Calculated properties

MeOH adsorbed on bare bixbyite Y2O3(111), coverage 0.52 per nm², intact | r²SCAN+rVV10 (remark: at best metastable, as a reacted form is lower in r2SCAN+rVV10) | shortest bond from adsorbate O to surface Y: 2.43 Å | shortest bond from adsorbate H to surface Y: 2.39 Å | shortest hydrogen bond (O-H···O, from the adsorbate's H to the acceptor): 1.59 Å | largest change in O-H bond length on adsorption: 0.061 Å | largest change in C-O bond length on adsorption: 0.011 Å | largest change in C-H bond length on adsorption: -0.006 Å